Computed values

At the HSE06 level, a manganese–lithium defect pair (Mn_Ga–Li_Ga) in wurtzite GaN (charge -2, spin 2, about Cs symmetry, nucleus: Li with 4 N at 2.02 to 2.16 Å, part of the defect, 3.07 Å from the atom with the most spin) shows a principal ⁷Li hyperfine value (smallest in size) of -0.83 MHz, a principal ⁷Li hyperfine value (middle in size) of -1.08 MHz and a principal ⁷Li hyperfine value (largest in size) of 2.14 MHz.
At the HSE06 level, a sodium–lithium defect pair (Na_Zn–Li_Zn) in wurtzite ZnO (P6_3mc) (charge -1, spin 1/2, about C1 symmetry, nucleus: Li with 4 O at 1.92 to 2.04 Å, part of the defect, 2.04 Å from the atom with the most spin) shows a principal ⁷Li hyperfine value (smallest in size) of 2.09 MHz, a principal ⁷Li hyperfine value (middle in size) of -5.62 MHz and a principal ⁷Li hyperfine value (largest in size) of -6.60 MHz.
According to HSE06, a sulfur–lithium defect pair (S_O–Li_Ga) in β-Ga2O3 (charge -1, spin 1/2, on the Ga site with 4 O at a mean 1.84 Å and the O site with 3 Ga at a mean 1.91 Å, about Cs symmetry, nucleus: Li with 3 O at 1.82 to 1.83 Å and 1 S at 2.37 Å, part of the defect, 2.37 Å from the atom with the most spin) (remark: this charge is never the stable one) has a principal ⁷Li hyperfine value (smallest in size) of 1.26 MHz, a principal ⁷Li hyperfine value (middle in size) of -3.54 MHz and a principal ⁷Li hyperfine value (largest in size) of -4.06 MHz.
At the HSE06 level, Mg on Si's site next to interstitial Li in α-quartz SiO2 (P3221) (charge +1, spin 1, about C2 symmetry, nucleus: Li with 4 O at 1.89 to 2.04 Å and 1 Mg at 2.58 Å, part of the defect, 4.06 Å from the atom with the most spin) (remark: the ground state is unsure) shows a principal ⁷Li hyperfine value (smallest in size) of 0.45 MHz, a principal ⁷Li hyperfine value (middle in size) of -0.47 MHz and a principal ⁷Li hyperfine value (largest in size) of -0.49 MHz.